Calculated properties

## gaseous Zr(SiCl3)Cl3⁺, doublet, rearranged, cation of: trichloro(trichlorosilyl)zirconium
ωB97X-D3(BJ) results
ZPE correction: 0.285 eV
harmonic wavenumber of the lowest-frequency vibration: 14 cm⁻¹
highest harmonic vibrational frequency: 713 cm⁻¹

## gaseous Si(NMe2)3(OMe)⁺, doublet, cation of: tris(dimethylamino)(methoxy)silane
ωB97X-D3(BJ) results
ZPE correction: 7.985 eV